Simulation summary

r2SCAN predicts that Ti2NiAl [I4/mmm] has an electrons per atom (filled shells, Ti 3d) of 2.9, a band centre from the Fermi level (filled shells, Ti 3d) of -1.51 eV, an electrons per atom (filled shells, Ni 3d) of 8.9, a band centre from the Fermi level (filled shells, Ni 3d) of -2.35 eV, an electrons per atom (filled shells, Al 3p) of 2.7 and a band centre from the Fermi level (filled shells, Al 3p) of -2.96 eV.

r2SCAN predicts that tetragonal Ca-Y-Cu compound CaY2Cu2 [P4/mbm, #127] has a formation energy of -0.1 eV/atom.

r2SCAN predicts that monoclinic barium calcium gallium fluoride (BaCaGaF7) [P2/c, #13] has a mean Bader basin volume (Ba) of 23.6 Å³, a mean Bader basin volume (Ca) of 11.3 Å³, a mean Bader basin volume (Ga) of 6.4 Å³ and a mean Bader basin volume (F) of 14.0 Å³.

r2SCAN predicts that rhombohedral Pd-Au-In compound Pd3Au2In2 [R-3m, #166] has an interband ε2 (0.5 eV) of 78, an interband ε2 (0.75 eV) of 39, an interband ε2 (1 eV) of 17, an interband ε2 (1.25 eV) of 8.5, an interband ε2 (1.5 eV) of 6.3 and an interband ε2 (2 eV) of 8.7.

r2SCAN shifted to the HSE06 gap gives PtSnTe [P213] a direct absorption at 589 nm of 51 per μm and an efficiency of an ideal solar cell 0.5 μm thick by direct absorption of 2.9 %.

r2SCAN predicts that monoclinic Ca-Pd-Sn compound CaPd2Sn3 [C2/m, #12] has a mean Bader basin volume (Ca) of 15.4 Å³, a mean Bader basin volume (Pd) of 23.8 Å³ and a mean Bader basin volume (Sn) of 24.5 Å³.

r2SCAN+rVV10 predicts that monoclinic ZnPSeS2 [C2/m, #12] has a band centre from the valence band top (filled shells, S 3p) of -2.99 eV.

HSE06 gives SrTi4O8 [C2/m] a calculated least direct gap of 1.62 eV.

r2SCAN gives monoclinic CmIrO4 [P21/c, #14] a formation energy of -2.0 eV/atom.

r2SCAN gives AgBe2Cl6 [C2/c] a nearest neighbours (Be–Cl) of 1.99 Å and a nearest neighbours (Ag–Cl) of 2.52 Å.

r2SCAN predicts that hexagonal hafnium gold antimonide (Hf6AuSb2) [P-62m, #189] has an elastic constant (C11) of 224 GPa, an elastic constant (C12) of 95.4 GPa, an elastic constant (C13) of 100 GPa, an elastic constant (C33) of 169 GPa and an elastic constant (C44) of 78.7 GPa.

r2SCAN predicts that orthorhombic sodium plutonium fluoride (Na2PuF6) [Immm, #71] has a site moments (Pu) of 3.53 μB.